Simulation summary

We ran r2SCAN on ZnSb2 (I41/amd) and found that its magnetic moment per atom is 0.0 μB/atom.

When Na5Cr3O6 (R-3m) is calculated with r2SCAN, the volume per atom is 12 Å³/atom.

We ran r2SCAN on HfTa2Fe3Sb3 (Imm2) and found that its bulk modulus K is 162 GPa.

When Cs2HgCd4SnSe8 (#15) is calculated with r2SCAN+rVV10, the mass density is 5.40 g cm⁻³, the decomposition energy (negative if stable) is -2 meV atom⁻¹ and the cohesive energy per atom is 2.86 eV per atom.

When CaY3C6 (#161) is calculated with r2SCAN, the volume per atom is 14 Å³/atom.

We ran r2SCAN on TiTaRe2 (#225) and found that its second-largest principal plasma energy ħω_p as a fraction of the largest is 1, its solar-weighted absorptance of a planar surface is 42 %, its luminous transmittance in daylight (10 nm film) is 23 %, its localized surface plasmon resonance quality factor −ε_1/ε_2 at 633 nm is 0.00, its R at 633 nm is 49 % and its difference in %R between polarizations (λ = 633 nm) is 0 points.

We ran HSE06 on La3Ga5O12 (lanthanum gallium garnet) (#230) and found that its theoretical lowest direct bandgap is 4.77 eV, its mass density is 6.28 g cm⁻³ and its decomposition energy (negative if stable) is -10 meV atom⁻¹.

We ran the Boltzmann equation for a metal (on r2SCAN's electron-phonon coupling, with PBEsol's spin-orbit correction) on PtTeSe (#156) (spin-orbit: if heavy) (remark: relaxed again to a c axis 7% longer than its try's) and found that its phonon-limited electrical resistivity at room temperature (r2SCAN, including any spin-orbit correction) is 51.06 μΩ cm and its electron MFP at room temperature (r²SCAN, incl. SOC correction if any) is 9.4 nm.

When Y2ThRu6 (#15) is calculated with PBEsol, the mass density is 10.69 g cm⁻³ and the N(E_F) is 0.97 per eV per atom.

We ran r2SCAN+rVV10 on the GeIrS (100) surface (#14) and found that its ionization potential (IP) is 5.6 eV.

We ran r2SCAN on Bi2TeF4 (#166) and found that its formation energy per atom is -1.9 eV per atom.

When the W3B2C2 (10-10) surface (#194) is calculated with r2SCAN, the surface energy γ is 3.7 J m⁻².

We ran r2SCAN+U on MgFeSi(PO4)3 (R3c) and found that its magnetic moment per atom is 0.0 μB/atom.

We ran r2SCAN on the NaGeN (10-10) surface (#186) and found that its surface energy γ is 0.9 J m⁻².

When BPH6 (Pmn21) is calculated with r2SCAN+rVV10, the formation energy per atom is -0.1 eV per atom.

We ran phonons alone in r2SCAN, at 300 K on Mg3AlO2 (P63/mmc) (spin-orbit: if heavy) and found that its phonon contribution to the electrical resistivity at room temperature is 8.81 μΩ cm and its electron MFP at room temperature (r²SCAN, incl. SOC correction if any) is 18.2 nm.

We ran r2SCAN on Cs4Sn2Br3Cl9 (#38) and found that its formation energy per atom is -1.7 eV per atom.

We ran PBEsol on Mo2GaC MAX phase (#194) and found that its mass density is 8.73 g cm⁻³, its decomposition energy (negative if stable) is 17 meV atom⁻¹ and its N(E_F) is 0.56 per eV per atom. When Mo2GaC (P63/mmc) is measured, the density is 8.79 g/cm³ (theoretical density from lattice parameters).

When LiGa2 (#74) is calculated with r2SCAN, the formation energy per atom is -0.3 eV per atom.

When NaTlGa2Te4 (#124) is calculated with r2SCAN, the shear modulus of elasticity is 13 GPa and the Young's modulus E is 34 GPa.

When K3TaNb2(BO3)6 (#2) is calculated with r2SCAN, the shear modulus of elasticity is 36 GPa and the Young's modulus E is 90 GPa.

We ran HSE06 on ZrTi3O8 (P2/c) and found that its theoretical lowest direct bandgap is 4.09 eV, its theoretical E_g^SOC is 4.04 eV, its mass density is 4.18 g cm⁻³ and its decomposition energy (negative if stable) is 25 meV atom⁻¹.

When Zn4Ge3Se10 (#122) is calculated with r2SCAN+rVV10, the shear modulus of elasticity is 25 GPa and the Young's modulus E is 63 GPa.

We ran r2SCANh on LiNbTcBi (#216) and found that its magnetic moment per atom is 0.0 μB/atom.